r²SCAN run on Cd4HgO5 in C2/m, +3.6% biaxial strain in the (001) plane, other dimensions held (remark: doubtful: the average over energy may be far from the value at the Fermi level itself, and can even change the other way) finished: density of states within about 0.2 eV of the Fermi energy = 0.246 states/eV per atom
GGA-PBEsol run on Cu2HfSSe2 in C2/m, +2.4% uniaxial strain along [010] finished: computed band gap = 0.61 eV
GGA-PBEsol run on rhombohedral CaBi2TiO6 in #146, at 16 GPa finished: volume = 12.1 Å^3/atom
r²SCAN run on tetragonal Au2CdSiS4 in #121 finished: m_e* = 0.11 m₀
vdW-DF-cx run on tetragonal La5Ag4Cd in #123, +1% biaxial strain in the (001) plane finished: density of states within about 0.2 eV of the Fermi energy = 1.152 states/eV per atom
r²SCAN run on Fe3Co2 in P-3m1, -3% biaxial strain in the (0001) plane finished: net spin moment = 2.36 μB per atom
r²SCAN run on hexagonal SrAg3Al2 in #191, +3% uniaxial strain along [0001], other dimensions held (remark: doubtful) finished: strain energy = 7.119 meV per atom
N12-SX run on rhombohedral SnZnHf2O6 in #146 finished: strong-absorption onset (α = 10 μm⁻¹) = 4.489 eV, reflectance at 589 nm = 11.08 %, refractive index at 589 nm = 1.998, extinction coefficient at 589 nm = 0.000, refractive index at 193 nm = 2.208, extinction coefficient at 193 nm = 0.731